DFT results

Task: estimate the GGA-PBEsol result for the (10-10) surface plane of Zn2Ni2Ge (P-3m1) (film thickness 13.6 Å).
Answer: work function 4.47 eV

Task: estimate the WC result for Pt3TaCa2Ge4 (P-4m2).
Answer: DOS near E_F (about ±0.4 eV) 0.419 states/eV per atom

Q: What does TASK give for a two-dimensional structure of ordered W0.6Mo0.4S1.2Se0.8 (Cm) (1L nanosheet)?
A: The ionization potential is 5.63 eV.

Q: What does r2SCAN+D3(BJ)-ATM give for the (11-20) surface plane of KClF2 (R-3m) (film thickness 13.0 Å)?
A: The E_vac − E_CBM is 3.12 eV.

Task: estimate the HSE result for Au3Lu (Pmmn).
Answer: DOS near E_F (about ±0.4 eV) 0.314 states/eV per atom, Voigt–Reuss–Hill shear modulus 36.24 GPa, Hill-averaged Young's modulus 98.57 GPa, Poisson's ratio ν_H in the Hill approximation 0.360, polycrystalline longitudinal sound velocity 3.164 km s⁻¹ and v_t (polycrystal) 1.480 km s⁻¹

Task: estimate the MACE-MPA-0 (machine-learned potential) result for a neutral missing tungsten atom (V_W) in PtCo2W (I-4m2) (36-atom simulation cell, with respect to the elemental phases).
Answer: defect formation enthalpy ΔH_f 2.27 eV

Q: What does r2SCAN+rVV10 give for a neutral missing palladium atom (V_Pd) (site 3 of 4) in Pd9Cr2Nb (P4/mmm) (cell size N_atoms = 48)?
A: The DOS near E_F (about ±0.4 eV) is 0.792 states/eV per atom, the spin polarization near the Fermi level is 46.63 %, the total magnetic moment per cell is 26.72 μ_B and the largest atomic spin magnetic moment is 3.525 μ_B.

Q: What does EAM (force field) give for Ag4Au4Pd (I4/mmm)?
A: The cell volume per atom is 16.6 A^3/atom.

Q: What does vdW-DF2 give for the (101) surface plane of Ni2SrGe2 (I4/mmm) (film thickness 11.5 Å)?
A: The work function is 4.57 eV.

Q: What does r²SCAN give for a two-dimensional structure of ZnBr2?
A: The unit-cell parameter a is 3.856 angstrom and the thickness excluding van der Waals radii is 2.942 angstrom.

Task: estimate the GGA-PBEsol result for the (110) surface plane of InZn2Mg3 (P4/mmm) (film thickness 6.9 Å) (remark: doubtful).
Answer: DOS near E_F (about ±0.2 eV) 0.353 states/eV per atom

Q: What does r²SCAN give for a neutral missing indium atom (V_In) (site 2 of 3) in In3ScS6 (P2_1/m) (cell size N_atoms = 40)?
A: The largest atomic spin magnetic moment is 0.367 μ_B.

Q: What does SCAN+rVV10 give for a (001) film of NiHfAs2 (about 13 Å thick (on the ordered crystal's own axes), with P for the outermost As)?
A: The work function is 4.66 eV.

Task: estimate the r2SCAN+D3(BJ) result for a neutral Se vacancy (next to 2 V) in CsVSe3 (C2221) (40-atom cell, from the pure elements) (remark: doubtful: it includes the strain energy of another functional's geometry).
Answer: defect formation enthalpy ΔH_f 0.06 eV

Q: What does PBEsol+DMFT give for FePd2Ni (P4/mmm)?
A: The largest screened d-shell local moment in the paramagnetic phase is 2.886 μ_B and the largest instantaneous d-shell moment m_inst is 3.013 μ_B.

Q: What does HSE give for the (110) surface plane of NbHf2CN2 (I4mm) (film thickness 4.5 Å)?
A: The calculated bandgap energy is 0.00 eV.

Q: What does PET-MAD-S 1.6 (machine-learned potential) give for InPdSr (P-62m)?
A: The C44 is 33.06 GPa, the Poisson's ratio ν_H in the Hill approximation is 0.316, the polycrystalline longitudinal sound velocity is 3.542 km s⁻¹, the v_t (polycrystal) is 1.839 km s⁻¹ and the θ_D from the mean sound velocity is 210.5 K.

Q: What does AM05 give for Te substituting for Se (3-fold site) in Cr4SbSe8 (R-3m) (1 in 16)?
A: The DOS near E_F (about ±0.4 eV) is 0.435 states/eV per atom, the spin polarization near the Fermi level is 83.18 %, the total magnetic moment per cell is 22.15 μ_B and the largest atomic spin magnetic moment is 3.170 μ_B.

Q: What does rMS-RPBEl give for AlPt2CaGe (P4/nmm) (remark: doubtful: it includes the strain energy of another functional's geometry)?
A: The formation enthalpy is -0.94 eV per atom.

Task: estimate the MS-PBEl result for a neutral missing cobalt atom (V_Co) in Co4HfY (F-43m) (cell size N_atoms = 24).
Answer: DOS near E_F (about ±0.4 eV) 0.764 states/eV per atom, spin polarization near the Fermi level -22.11 %, total magnetic moment per cell 12.85 μ_B and largest atomic spin magnetic moment 1.196 μ_B

Q: What does MS0 give for a neutral arsenic antisite on the carbon site (As_C) (next to 6 Nb) in NbZrCAs (P-3m1) (32-atom simulation cell, with respect to the elemental phases) (remark: doubtful: it includes the strain energy of another functional's geometry)?
A: The defect formation enthalpy ΔH_f is 1.24 eV.

Q: What does r2SCAN+D3(BJ) give for the (11-20) surface plane of SnSc2N (R-3m) (film thickness 6.5 Å)?
A: The work function is 3.34 eV.

Task: estimate the HISS result for CoNbTe2 (Cmce).
Answer: calculated bandgap energy 0.00 eV

Q: What does N12 give for Se substituting for S in a sheet of In2TeS (1 in 9) (remark: doubtful)?
A: The ionization potential is 5.50 eV.

Q: What does PET-OMat-S (machine-learned potential) give for AuCuAg6La8 (I4/mmm)?
A: The v_t (polycrystal) is 1.574 km s⁻¹ and the θ_D from the mean sound velocity is 174.0 K.

Task: estimate the r2SCAN+rVV10+SOC result for η-Sn4Au (Ccce) (remark: doubtful: it includes the strain energy of another functional's geometry).
Answer: formation enthalpy -0.01 eV per atom
Experimentally, Sn4Au (phase not stated) has a formation enthalpy of -9.25 kcal/mol (298.15 K).

Task: estimate the MS1 result for Au6SrGe (R-3m).
Answer: DOS near E_F (about ±0.2 eV) 0.330 states/eV per atom

Q: What does PET-OMat-S (machine-learned potential) give for a two-dimensional structure of GeBiGaTe4 (C2/m) (1L nanosheet) (remark: doubtful: it includes the strain energy of another functional's geometry)?
A: The formation enthalpy is -0.14 eV per atom.

Q: What does GGA-PBEsol give for Ir3V (P6_3/mmc)?
A: The DOS near E_F (about ±0.4 eV) is 0.487 states/eV per atom, the Voigt–Reuss–Hill shear modulus is 211.2 GPa, the Hill-averaged Young's modulus is 528.9 GPa, the C11 is 664.8 GPa, the C12 is 204.5 GPa and the C13 is 189.3 GPa.

Task: estimate the GGA-PBEsol result for a thin (10-10)-oriented layer of In3PdIr2Mg3 (slab thickness of about 13 Å, indexed in the ordered cell, In atoms nearest the surface replaced with Al).
Answer: DOS near E_F (about ±0.2 eV) 0.419 states/eV per atom

Task: estimate the GGA-PBEsol result for the (001) surface plane of CoBa2N2 (I4/mmm) (film thickness 19.0 Å).
Answer: work function 1.47 eV

Task: estimate the MS1 result for Ti substituting for Zr (next to 1 S and 5 Se) in Hf2Zr2S3Se5 (Pm) (1 in 4) (remark: doubtful: it includes the strain energy of another functional's geometry).
Answer: substitution energy E_sub 0.82 eV